Simulation summary

orthorhombic Al₂SeS (Cmme), 2 + 2 superlattice
functional: DFT-PBEsol
enthalpy of formation: -0.66 eV/atom